Calculated properties

When Li2FeF4 (P2_1/c, No. 14) is calculated with r2SCAN+U, the computed smallest direct gap is 3.61 eV.
When Pd2Cu5Au5 (C2/m) is calculated with DFT (r2SCAN), the volume is 14.7 Å³/atom.
We ran DFT (r2SCAN) on LiRuO2 (Pnnm) and found that its single-crystal elastic constant C11 is 335 GPa, its single-crystal elastic constant C12 is 170 GPa, its single-crystal elastic constant C13 is 117 GPa, its single-crystal elastic constant C22 is 437 GPa, its single-crystal elastic constant C23 is 105 GPa and its single-crystal elastic constant C33 is 371 GPa.
When CuMg2InS4 (I-42m, No. 121) is calculated with DFT (r2SCAN), the K_0 is 66 GPa.
We ran DFT (r2SCAN) on Sc6Zr2Ti (P42/mnm) and found that its electric field gradient V_zz at Zr is -2.12 ×10²¹ V/m², its electric field gradient asymmetry η at the zirconium nucleus is 0.94, its absolute value of eQV_zz/h at the zirconium nucleus is 9.03 MHz, its highest zero-field quadrupole resonance frequency of the Zr nuclei is 2.41 MHz, its electric field gradient V_zz at Ti is 1.04 ×10²¹ V/m² and its electric field gradient asymmetry η at the titanium nucleus is 0.25.
We ran r2SCAN+U on BaTm2CoO5 (Pnma, No. 62) and found that its m_h* along a is 30 mₑ and its b-axis hole effective mass is 42 mₑ.
When TaW2Mo8 (C2/m) is calculated with DFT (r2SCAN), the real permittivity ε′ at 633 nm is -0.54 and the ε″(633 nm) is 30.
When Sr2WO5 (Pnma, No. 62) is calculated with DFT (r2SCAN), the average electron effective mass is 1.50 mₑ.